Simulation summary

Compound  Symmetry  Case  Method  Remark  Result  measured
Sc5InYN7  R3m  -  PBEsol  -  single-crystal elastic constant C33 400.1 GPa; single-crystal elastic constant C44 125.6 GPa; Poisson's ratio (Voigt–Reuss–Hill average) 0.220; longitudinal sound velocity vl (polycrystalline) 8.517 km s⁻¹; polycrystalline shear wave velocity 5.102 km s⁻¹; Debye temperature from elastic wave velocities 738.5 K  -
PtRu2Nb  P4/mmm  -  WC  -  computed E_gap 0.00 eV  -
Ga4P3Sb  P-43m  -  SOGGA11-X  -  computed minimum direct band gap 2.747 eV  -
titanium(IV) oxide  Pmmn  -  PBEsol  doubtful: two programs disagree under PBEsol  formation enthalpy -3.10 eV/atom  TiO2 (rutile, P42/mnm): formation enthalpy -944 kJ/mol (298 K)
Cu4IrRh  P4/mmm  -  PBEsol  -  minimum optical phonon frequency ω_min at the Γ point (imaginary modes negative) 75.96 cm-1; ρab (phonon-limited, 300 K) 10.01 uOhm cm; c-axis ρe-ph at room temperature 25.72 uOhm cm; electron-phonon coupling constant λ 0.274; average distance an electron travels between collisions at room temperature 6.705 nm  -
GaIr2Sc  Fm-3m  -  PBEsol  -  ρ 14.02 g/cm3; mean NN distance 2.677 Å; unit cell dimension a 6.183 Å; mean bond length between the Sc site and its 8 nearest neighbours 2.677 Å  -
ditantalum pentoxide  C2/m  at a pressure of 9 GPa  B1WC  -  computed E_gap 3.46 eV  Ta2O5 (phase not stated) at ambient pressure: band gap 4.2 eV (300 K)
InAl2Se3  C2/m  on the lattice of InAl2Te3  HSE06+D3(BJ)  -  computed E_gap 1.80 eV  -
PtGeTe  P213  -  evGW@r²SCAN  -  computed E_gap 0.85 eV  -
NbYb6O12  R-3  -  r²SCAN  doubtful: two programs disagree under PBEsol  average volume per atom 12.9 Å³ per atom  -
CaBaLi2P2  P-3m1  -  PBEsol  -  single-crystal elastic constant C13 28.08 GPa; single-crystal elastic constant C33 73.65 GPa; single-crystal elastic constant C44 37.64 GPa; Poisson's ratio (Voigt–Reuss–Hill average) 0.203; longitudinal sound velocity vl (polycrystalline) 5.416 km s⁻¹; polycrystalline shear wave velocity 3.307 km s⁻¹  -
WRuCu2  Ama2  -  r²SCAN+D3(BJ)-ATM  doubtful  density of electronic states g(E) within roughly 0.2 eV on either side of the Fermi level 0.630 states/eV per atom  -